formula; symmetry; system; functional; remark; defect formation energy [eV]
LiBO2; P21/c; neutral O vacancy (3-fold site), 32-atom cell, from the pure elements; MACE-MPA-0+D3(BJ) (machine-learned potential); -; 6.5
silica; No. 1; neutral oxygen vacancy defect (site 7 of 8), 24-atom cell, Si-rich; PET-OMat-S (machine-learned potential); -; 1.3
Sc5InN6; P2/m; neutral In-on-Sc antisite (site 3 of 3), 24-atom cell, from the pure elements; PET-OMat-S (machine-learned potential); -; 4.6
Sn₃Si; No. 115; neutral lithium interstitial, 32-atom cell, Sn-rich; PET-OMAD-S (machine-learned potential); -; -0.5
1T-hafnium disulfide; No. 164; neutral interstitial hafnium, under -3% of biaxial strain in the (0001) plane, 27-atom cell, Hf-rich; vdW-DF2; doubtful: it includes the strain energy of another functional's geometry; -0.1
ScAl3O6; R3; neutral Sc-on-Al antisite (site 1 of 3), 40-atom cell, from the pure elements; MACE-MPA-0 (machine-learned potential); -; -0.5
rocksalt lead telluride; -; neutral tellurium vacancy defect, 32-atom cell, Te-rich; PBEsol; -; 2.1
BeO; P42/mnm; neutral Be vacancy, 32-atom cell, Be-rich; RPBE+D3; doubtful: it includes the strain energy of another functional's geometry; 8.7
GeSiN2O; Cm; neutral Cu interstitial, 30-atom cell, from the pure elements; SevenNet-l3i5+D3(BJ) (machine-learned potential); -; 1.8
ZnCdMg₂S₄; No. 160; neutral magnesium on the zinc site, 32-atom cell, from the pure elements; PBEsol; -; -1.3
Bi6TeSe5; P3m1; neutral Se vacancy (site 2 of 5), 36-atom cell, from the pure elements; PBE+D3(BJ); -; 1.9
ZnCdO₂; No. 156; neutral cadmium vacancy defect, 36-atom cell, from the pure elements; AM05; doubtful: it includes the strain energy of another functional's geometry; 4.9